First-principles data

formula & system & functional & remark & result \\
\hline
Si & osmium interstitial, charge 0, spin 1, about Td symmetry, nucleus: Si with 4 Si at 2.35 to 2.39 Å and 1 Os at 2.71 Å, 2.71 Å from the atom with the most spin, mean of 6 alike & DD-PBE0 on HSE06 geometries & - & net spin within the atom's Voronoi cell 0.018 electrons \\
3C-CSi & lanthanum-for-silicon substitution, neutral charge state with 1 unpaired electron & r2SCAN + T-matrix and Boltzmann transport & this method missed its lab check; leaves out scattering by the defect's spin or reorientation; may not be converged in the phonon mesh & n$_{defect}$ for a 10% reduction in κ$_{L}$ at 300 K 1.9e+18 cm^-3; n$_{defect}$ for a 50% reduction in κ$_{L}$ at 300 K 3.2e+19 cm^-3 \\
Ti(NMe2)4 adsorbed on bare cubic TaN(100), distorted & associative (non-dissociative) adsorption at 0.65 nm⁻² & r2SCAN+rVV10 & partly dissociated, with a bond stretched by over 18%; the thin slab distorts; the surface is metastable, as it has a lower form & d$_{min}$(N_ads-Ta_surf) 2.22 Å; d$_{min}$(Ti_ads-N_surf) 1.98 Å; largest change in d(Ti–N) from the free to the adsorbed molecule 0.378 Å; largest change in d(C–N) from the free to the adsorbed molecule 0.028 Å; largest change in d(C–H) from the free to the adsorbed molecule -0.012 Å \\
gas-phase oxidative addition CoCp(CO) + CH3CH2I → Co(C2H5)CpI(CO) & - & PW6B95-D3(BJ)//ωB97X-D3(BJ) & the same calculation in ωB97M-V missed its lab check on activation energies; spin-contaminated; backside and radical paths weren't searched & H(TS) − H(separated reactants) at 298 K on the singlet (S = 0) surface 71.2 kJ mol⁻¹ \\